## clean Ru(10-10) surface, reaction HfCl4 → HfCl3* + Cl* at a full inhibitor layer of aniline (bound by aniline → C6H6N* + ½ H2; 3.3 per nm²), less one molecule per cell,, supercell area 0.92 nm², p<sub>gas</sub> = 10 Pa
transition-state theory on optB88-vdW//r2SCAN+rVV10 results
remark: not checked against measurements; its electronic state is in doubt; r2SCAN+rVV10's magnetism here may be an artefact; with estimated vibrations
Arrhenius activation energy at 250 °C, relative to the adsorbed state: 0.49 eV
log10 of the rate constant from the adsorbed state in s⁻¹ at 250 °C: 8.4
log10 of the back-reaction rate constant in s⁻¹ at 250 °C: 3.4
log10 of the site-normalized forward reaction rate in s⁻¹ at 250 °C, treating the reaction as irreversible: 4.1

## bare NiSi(010), in the setting Pnma, whose b is the shortest axis, reaction Hf(NMe2)4 → Hf(NMe2)3* + NMe2* (Hf(NMe2)4 = tetrakis(dimethylamido)hafnium) at a full inhibitor layer of butanethiol (bound by BuSH → C4H9S* + H*; 4.4 per nm²), 1.13 nm² cell, gas at 10 Pa
transition-state theory on optB88-vdW//r2SCAN+rVV10 results
remark: not checked against measurements; crowded by its periodic images; from a constrained structure, not a true saddle; the final products' energy is unknown; the slab has a lower form; with estimated vibrations
common logarithm of the net per-site reaction rate in s⁻¹ at 150 °C, competition from other reactions ignored: -50.0
common logarithm of the net per-site reaction rate in s⁻¹ at 250 °C, competition from other reactions ignored: -41.8
common logarithm of the net per-site reaction rate in s⁻¹ at 350 °C, competition from other reactions ignored: -36.2

## chlorinated monoclinic HfO<sub>2</sub>(-111) slab with a terminal Cl density of 2.3 nm⁻² and a bridging Cl density of 6.9 nm⁻², reaction Cl* + Hf(MeCp)2Me(OMe) → OMe* + Hf(MeCp)2MeCl (Hf(MeCp)2Me(OMe) = methoxo(methyl)bis(methylcyclopentadienyl)hafnium), 1.31 nm² supercell
optB88-vdW//r2SCAN+rVV10 results
remark: r2SCAN+rVV10 missed its lab check on barriers; includes the strain of a crowded layer
activation barrier relative to the adsorbed state: 1.76 eV
transition-state energy referenced to the reactants at infinite separation: 0.81 eV

## bare W(110), reaction Hf(NMe2)4 → Hf(NMe2)3* + NMe2* (Hf(NMe2)4 = tetrakis(dimethylamido)hafnium) at a full inhibitor layer of octylphosphonic acid (bound by OctPO3H2 → PC8H18O3* + ½ H2; 5.4 per nm²), less one molecule per cell,, 1.48 nm² cell
r2SCAN+rVV10 results
remark: not checked against measurements; a surface atom is drawn up, over an unknown barrier; from a constrained structure, not a true saddle; the inhibitors move aside, over an unknown barrier; the reference layer relaxed to a lower form
transition-state energy referenced to the reactants at infinite separation: 9.47 eV
activation barrier relative to the adsorbed state: 10.04 eV
inhibitor-induced shift in transition-state energy (inhibited minus uninhibited surface, each at its best site): 13.06 eV

## a-Ta<sub>2</sub>O<sub>5</sub> slab with 4.7 surface OH per nm², reaction Ru(PhEt)(Et-chd) → RuC8H12* + C8H10* (and then C8H10 leaves to the gas; Ru(PhEt)(Et-chd) = (1-ethyl-1,4-cyclohexadiene)(ethylbenzene)ruthenium), 1.27 nm² supercell
optB88-vdW//r2SCAN+rVV10 results
remark: r2SCAN+rVV10 missed its lab check on barriers; a lower path may exist; crowded by its periodic images; one patch of a glass that a learned potential made; the saddle may be that of another motion; the slab has a lower form
activation barrier relative to the adsorbed state: 1.69 eV
transition-state energy referenced to the reactants at infinite separation: 0.04 eV

## distorted bare cubic TaN(100) surface, trichloro(cyclopentadienyl)hafnium adsorbed, 1.54 nm² supercell
rev-vdW-DF2//r2SCAN+rVV10 results
remark: not checked against measurements; a structure isn't fully relaxed; its electronic state is in doubt; the ideal slab's distortion is peculiar to this cell
energy change on adsorption of the intact molecule (negative if bound): -3.13 eV

## 0.50 ML O/Mo(110) in the (2×1) phase (3-fold hollow sites), reaction [C4H9S]* + MoO2Cl2 → Cl* + [C4H9S]MoO2Cl at a full inhibitor layer of butanethiol (bound by BuSH → C4H9S* + ½ H2; 5.0 per nm²), less one molecule per cell,, supercell area 1.82 nm², p<sub>gas</sub> = 10 Pa
transition-state theory on optB88-vdW//r2SCAN+rVV10 results
remark: not checked against measurements; from a constrained structure, not a true saddle; the products lie above the transition state; the reference layer relaxed to a lower form; the separated products may be too high; the top may be a constrained point on the way into the layer; with estimated vibrations
common logarithm of the net per-site reaction rate in s⁻¹ at 250 °C, competition from other reactions ignored: -3.8
common logarithm of the net per-site reaction rate in s⁻¹ at 400 °C, competition from other reactions ignored: -1.7
common logarithm of the net per-site reaction rate in s⁻¹ at 550 °C, competition from other reactions ignored: -0.3

## a-InGaZnO<sub>4</sub> slab with 6.9 surface OH per nm², reaction Ru(tmm)(CO)3 → Ru(tmm)(CO)2* + CO (Ru(tmm)(CO)3 = tricarbonyl(trimethylenemethane)ruthenium) at a full inhibitor layer of aniline (bound by aniline + OH* → C6H6N* + H2O; 4.3 per nm²), 1.16 nm² supercell
HSE06-D3(BJ)//r2SCAN+rVV10 results
remark: not checked against measurements; from a constrained structure, not a true saddle; its electronic state is in doubt; one patch of a glass that a learned potential made; the slab has a lower form
transition-state energy referenced to the reactants at infinite separation: 4.45 eV
activation barrier relative to the adsorbed state: 5.01 eV
inhibitor-induced shift in transition-state energy (inhibited minus uninhibited surface, each at its best site): 3.73 eV

## Si0.5Ge0.5(100), with OH on each dimer's Si and H on its Ge, on alternate sides of the row, reaction O-[C3H9Si]* + MoCl5 → O-MoCl4* + [C3H9Si]Cl at a full inhibitor layer of (dimethylamino)trimethylsilane (bound by SiMe3(NMe2) + H* → SiC3H9* + C2H7N; 3.3 per nm²), 1.22 nm² cell, gas at 10 Pa
transition-state theory on optB88-vdW//r2SCAN+rVV10 results
remark: not checked against measurements; a higher saddle may lie on the way; an electron may have moved between the precursor and the surface; from a constrained structure, not a true saddle; one random arrangement of the alloy; with estimated vibrations
common logarithm of the net per-site reaction rate in s⁻¹ at 250 °C, competition from other reactions ignored: -29.7
common logarithm of the net per-site reaction rate in s⁻¹ at 400 °C, competition from other reactions ignored: -23.1
common logarithm of the net per-site reaction rate in s⁻¹ at 550 °C, competition from other reactions ignored: -18.8

## clean TiN(100), reaction [C7H8N]* + MoCl5 → Cl* + [C7H8N]MoCl4 at a full inhibitor layer of p-toluidine (bound by toluidine → C7H8N* + ½ H2; 5.6 per nm²), supercell area 1.78 nm², p<sub>gas</sub> = 10 Pa
transition-state theory on rev-vdW-DF2//r2SCAN+rVV10 results
remark: not checked against measurements; from a constrained structure, not a true saddle; the adsorbed precursor is ionized, so this holds only at about one per cell; with estimated vibrations
log10 of the rate constant from the adsorbed state in s⁻¹ at 400 °C: -49.0

## clean NiAl(110), reaction Ru(dmbd)(CO)3 → Ru(dmbd)(CO)2* + CO* (Ru(dmbd)(CO)3 = tricarbonyl(2,3-dimethylbutadiene)ruthenium), 0.92 nm² supercell
r2SCAN+rVV10 results
remark: this method missed its lab check on barriers; a higher saddle may lie on the way
transition-state energy referenced to the reactants at infinite separation: -1.67 eV

## 2×1-reconstructed Ge(100) with both atoms of each dimer terminated by one H apiece, MoOCl4 adsorbed, 1.28 nm² supercell
transition-state theory on rev-vdW-DF2//r2SCAN+rVV10 results
remark: not checked against measurements; an electron probably moves on adsorption
E<sub>a</sub>(molecular desorption, 250 °C) in the Arrhenius rate law: 0.81 eV
base-10 logarithm of the rate constant for desorption of the intact molecule in s⁻¹ at 150 °C: 6.6
base-10 logarithm of the rate constant for desorption of the intact molecule in s⁻¹ at 250 °C: 8.4
base-10 logarithm of the rate constant for desorption of the intact molecule in s⁻¹ at 350 °C: 9.7
base-10 logarithm of the rate constant for desorption of the intact molecule in s⁻¹ at 450 °C: 10.5

## clean Rh(111) surface, reaction Ru(EtCp)2 → C14H17Ru* + H* (by C-H scission; Ru(EtCp)2 = bis(ethylcyclopentadienyl)ruthenium), supercell area 0.99 nm², p<sub>gas</sub> = 10 Pa
transition-state theory on r2SCAN+rVV10 results
remark: this method missed its lab check on sticking probabilities; a higher saddle may lie on the way; crowded by its periodic images; r2SCAN+rVV10's magnetism here may be an artefact; with estimated vibrations
log10 of the back-reaction rate constant in s⁻¹ at 250 °C: 1.4
log10 of the reaction probability at 250 °C: 0.0

## clean Pt(111) surface, reaction Ru(cymene)(chd) → C16H21Ru* + H* (by C-H scission; Ru(cymene)(chd) = (1,3-cyclohexadiene)(p-cymene)ruthenium), 1.07 nm² supercell
r2SCAN+rVV10 results
remark: crowded by its periodic images; its electronic state is in doubt
net Bader charge of the reacting C atom at the TS: -0.13 e
net Bader charge of the reacting H atom at the TS: 0.01 e

## a-Al<sub>2</sub>O<sub>3</sub> slab with 7.2 surface OH per nm², MoF6 adsorbed on a full inhibitor layer of acetic acid (bound by AcOH + OH* → C2H3O2* + H2O; 5.4 per nm²), supercell area 1.11 nm², p<sub>gas</sub> = 10 Pa
transition-state theory on optB88-vdW//r2SCAN+rVV10 results
remark: not checked against measurements; one patch of a glass that a learned potential made; the inhibitors move aside, over an unknown barrier; the reference layer relaxed to a lower form; the slab has a lower form; with estimated vibrations
log10(equilibrium coverage) of the molecularly adsorbed species at 400 °C, as a fraction of sites and with reactions neglected: -10.2

## clean Ta(110) surface, tetrakis(dimethylamido)hafnium adsorbed, 1.23 nm² supercell
r2SCAN+rVV10 results
nearest-neighbor distance from the molecule's Hf to surface Ta: 3.02 Å
nearest-neighbor distance from the molecule's N to surface Ta: 2.27 Å
maximum relative elongation of the molecule's Hf–N bonds on adsorption: 7 %
total Bader charge of the adsorbed molecule: -0.62 e